r2SCAN molecular dynamics run on clean Mo(110) surface after addition of 7.2 N/nm², recoil ejection of MoN from the surface, whole MoN group kicked away from the surface along its normal, ligands shared with neighbours included, 10 Mo-Mo, 1 Mo-N and 2 N-Mo surface bonds, Mo 1.01 Å below the topmost atom, 0.84 nm² slab cell at 0 K, single trajectory, 16.71 eV recoil, fragment = kicked atoms and clinging ligands, less whatever has broken away finished: maximum decelerating force on the outgoing fragment = 5.97 eV/Å, Δz at F_max for the departing fragment = 0.69 angstrom
r2SCAN molecular dynamics run on β-Si3N4(0001) with 6.0 NH2 and 6.0 NH per nm², then modified (NH2 replaced by Br: 0.7 per nm²), recoil ejection of SiBr from the surface, outward normal recoil of the entire SiBr group, E = 64.16 eV (3 Si-N bonds to the substrate, Si depth 2.30 Å from the topmost atom), 1.50 nm² lateral cell, 0 K, 1 trajectory, ejected fragment = kicked atoms + ligands carried along − any that split off finished: maximum decelerating force on the outgoing fragment = 9.01 eV/Å, Δz at F_max for the departing fragment = 0.97 angstrom